## amorphous InGaZnO4 (a-InGaZnO4), O atom (bonded to 1 In, 1 Ga and 2 Zn; 3.24 Å from the defect) at an O vacancy (charge 0; the missing O was bonded to 1 In, 1 Ga and 2 Zn; nearest metals Ga at 1.7 Å, Zn at 1.8 Å, Zn at 2.3 Å, In at 2.4 Å and Zn at 3.2 Å)
LAK on r²SCAN geometries results
remark: such values missed their lab check; a learned potential made the glass; the sign means little, as η is near 1
electric quadrupole coupling constant C_Q of the O-17 nucleus: 1.25 MHz